Calculated properties

Q: What does DFT-HSE06 give for Ta$_{3}$O$_{6}$N in Cm?
A: The computed electronic band gap is 3.37 eV.

Q: What does GW (G0W0 from r2SCAN) give for CaNiF6 in R-3?
A: The computed electronic band gap is 5.39 eV.

Task: estimate the r2SCAN+rVV10 result for AgMg$_{2}$InS$_{4}$ in Pmn2$_{1}$.
Answer: computed electronic band gap 2.24 eV

Task: estimate the DFT-HSE06 result for ScGa3N4 in Cm.
Answer: computed electronic band gap 3.39 eV